| Crystal | Case | Functional | Remark | Result |
|---|---|---|---|---|
| thermal ALD of Mo2N on Mo/N-terminated β-Mo2N(001) from MoBr4, then NH3, then H2 | doses: 10 Pa for 2 s then 100 Pa for 10 s then 100 Pa for 10 s, with 5 s purges | a mean-field microkinetic model on optB88-vdW//rev-vdW-DF2 (worse than guessing on published processes) | this model missed its lab check; the model lacks some of a nitride's states, so a lack of growth may be false; growth from the precursor alone may be false; saturation is unsure, as dense layers rebuild the surface; no growth of Mo2N; that may be false, as this functional puts deposition too far uphill | net Mo loading per cycle at T = 200 °C 0.00 atoms/nm²; net N loading per cycle at T = 200 °C 0.00 atoms/nm² |
| thermal ALD MoSi₂ grown on Si-terminated (101̄1) hexagonal MoSi₂ with Mo(CO)₆, Si₂Cl₆ and H₂ dosed in that order | doses: 10 Pa for 2 s then 100 Pa for 10 s then 100 Pa for 10 s, with 5 s purges | a mean-field microkinetic model on r²SCAN+rVV10//rev-vdW-DF2 (worse than guessing on published processes) | this model missed its lab check; the model has no sink for the precursor's carbon, so any that stays limits growth; no growth of MoSi2; that may be false, as this functional puts deposition too far uphill | net Mo loading per cycle at T = 400 °C 0.00 atoms/nm²; net Si loading per cycle at T = 400 °C 0.00 atoms/nm² |
| thermal ALD of Mo5Si3 on Si-terminated Mo5Si3(110) from Mo((CH3)3CN)2(N(CH3)2)2, then Si2Cl6, then H2 | doses: 10 Pa for 2 s then 100 Pa for 10 s then 100 Pa for 10 s, with 5 s purges | a mean-field microkinetic model on optB88-vdW//rev-vdW-DF2 (worse than guessing on published processes) | this model missed its lab check; growth from the precursor alone may be false; the model has no sink for the precursor's carbon, so any that stays limits growth; saturation is unsure, as dense layers rebuild the surface; no growth of Mo5Si3, with solid C favoured; that may be false, as this functional puts deposition too far uphill | net Mo loading per cycle at T = 100 °C 0.00 atoms/nm²; net Si loading per cycle at T = 100 °C 0.00 atoms/nm²; net Mo loading per cycle at T = 200 °C 0.026 atoms/nm²; net Si loading per cycle at T = 200 °C 0.00 atoms/nm² |
| Mo thermal ALD on Mo(110) with MoF₅ as the precursor and N₂H₄ as the co-reactant | doses: 10 Pa for 2 s then 100 Pa for 10 s, with 5 s purges | a mean-field microkinetic model on rev-vdW-DF2 (worse than guessing on published processes) | this model missed its lab check; saturation is unsure, as dense layers rebuild the surface; no growth of Mo, with solid MoN favoured; that may be false, as this functional puts deposition too far uphill | net Mo loading per cycle at T = 400 °C 0.0051 atoms/nm² |